Simulation summary

* FePdPt2 [P4/mmm]: EAM (force field) volume 13.9 Å^3/atom